DFT results

| Formula | Symmetry | Theory | Remark | Mixing energy relative to CoNiGa2 and CoNiHg2 in the P4/mmm structure [meV/atom] |
|---|---|---|---|---|
| CoNiGaHg | Pmmm, orthorhombic | hybrid DFT (HSE06) | doubtful: the cell and its end members may not have kept one structure | 377.4 |